Calculated properties

Within ωB97M-V//ωB97X-D3(BJ), the gas-phase dissociative ionization e⁻ + Ni(allyl)(hfac) → Ni(allyl) + hfac⁺ (rearranged) + 2 e⁻ (hfac: hexafluoroacetylacetonato) (remark: not checked against measurements) is found to have a 0 K thermochemical threshold energy of 14.81 eV.

Within r²SCAN on HSE06 geometries, tungsten incorporated on the hafnium sublattice adjacent to lanthanum incorporated on the zirconium sublattice (WHf–LaZr) in ordered Hf0.5Zr0.5O2 (Pc) (polar orthorhombic phase, Hf and Zr in alternate (001) planes, charge 0, spin 1/2, about C1 symmetry, nucleus: O with 1 W at 2.09 Å, 2 Zr at 2.15 to 2.37 Å and 1 Hf at 2.22 Å, 2.09 Å from the atom with the most spin) (remark: in a test radical the isotropic part was over 25% off the all-electron value) is found to have an a_iso(¹⁷O) of -4.05 MHz and a uniaxial hyperfine constant b of the oxygen-17 nucleus (A∥ = a + 2b) of -4.61 MHz.